When PdGa3Sn (P2_1/m) is calculated with r2SCAN, the formation energy is -0.18 eV per atom.
When a two-dimensional structure of BiIn3Sb2Te9 (Cm) (1L) is calculated with HSE06+D3(BJ) (remark: doubtful: it includes the strain energy of another functional's geometry), the formation energy is -0.13 eV per atom.
When rocksalt thorium monocarbide is calculated with r2SCAN+SOC, the formation energy is -0.50 eV per atom. As measured, it has a formation enthalpy of -29.6 kcal/mol (single crystal, 298 K).
We ran GAM on SrPd2Al (P6_3/mmc) (remark: doubtful: it includes the strain energy of another functional's geometry) and found that its formation energy is -0.35 eV per atom.